Calculated properties

Mn2CoSi in F-43m, #216; rSCAN; density of states N(E) averaged over approximately E_F ± 0.2 eV: 0.913 states/eV per atom; mean magnitude of the group velocity on the Fermi surface: 2.892 10⁵ m/s; spin polarization ratio near the Fermi energy: -57.94 %; maximum local spin moment: 3.501 μ_B
LaRuPbSi in P21/m, #11, under uniaxial strain of +2% in the [010] direction; r2SCAN meta-GGA; density of states N(E) averaged over approximately E_F ± 0.2 eV: 0.370 states/eV per atom; energy difference ΔE with respect to the unstrained lattice: 3.303 meV per atom; σ_uniaxial (tensile > 0): 2.434 GPa
Zn2Pd6B in Fm-3m, #225, in the unit cell of Mg2Pd6B; HSE03; density of states N(E) averaged over approximately E_F ± 0.2 eV: 0.216 states/eV per atom
Ni2PtCu4Al3 in P3m1, #156, at a pressure of 8 GPa; SG4; density of states N(E) averaged over approximately E_F ± 0.2 eV: 0.389 states/eV per atom